First-principles data

When substitutional carbon on the oxygen site (C_O) in m-zirconium oxide (charge +1, spin 1/2, on the O site with 3 Zr at a mean 2.09 Å, about C1 symmetry, nucleus: Zr with 6 O at 2.08 to 2.26 Å and 1 C at 2.29 Å, 2.29 Å from the atom with the most spin) is calculated with DD-PBE0 on HSE06 geometries (remark: this charge is never the stable one; the isotropic part lacks core polarization), the ⁹¹Zr dipolar hyperfine term T (A∥ = a_iso + 2T) is -1.82 MHz.